DFT results

bare Mo(110), band of the antisymmetric C-H stretch of CH3 bonded to C (one mode per cell) at the reacting site before the step Et* → CH2=CH2* + H* (earlier: Et is adsorbed alone), 1.1 nm² cell | r2SCAN+rVV10 (remark: such values missed their lab check in r2SCAN+rVV10) | harm. freq.: 3116 cm^-1 | anharmonicity-corrected wavenumber (Morse model): 2985 cm^-1 | harmonic frequency ω of the deuterated analog (D for H): 2314 cm^-1